Computed values

* Mo(110) (clean surface), surface Mo atom (bonded to 10 Mo, and to 2 C of the adsorbate; 0.1 Å above the adsorbate-free surface's top heavy atom; one of 2 alike) beside intact adsorbed SiPh(OMe)3, coverage = 0.65/nm2: r2SCAN on r2SCAN+rVV10 geometries ground-state Bader charge of Mo 0.29 e, final-state Bader charge of Mo, including the core-hole charge -0.17 e